{"compound": "amorphous Na2Si2O5", "system": "reaction Na-O + H2 → Na-H + H-O of one molecule with one Na-O bond, at one 2.23 Å bond picked as typical, with the attacked Na bonded to 5 O, and the leaving O to 1 Si and 3 Na at angles of 97°, 97° and 134° to the bond", "method": "PBE0-D3(BJ) on r²SCAN+rVV10 geometries", "remark": "not checked against measurements; a learned potential made the glass; the search is unsure in glasses with a metal", "pre-reaction complex (PRC) formation energy from the free gas molecule and the empty glass host [eV]": -0.19}
{"compound": "a-Si:H with 10 at.% H (H12Si108 model)", "system": "reaction Si-H + HBr → Si-Br + H2 of one molecule with one Si-H bond, at a single 1.49 Å bond chosen to give a low transition state, with the attacked Si bonded to H at 1.49, Si at 2.32, Si at 2.32 and Si at 2.35 Å and the departing H bonded to 1 Si", "method": "PBE0-D3(BJ) on r²SCAN+rVV10 geometries", "remark": "not checked against measurements; a learned potential made the glass; some cells of the glass have a lower form", "pre-reaction complex (PRC) formation energy from the free gas molecule and the empty glass host [eV]": -0.27}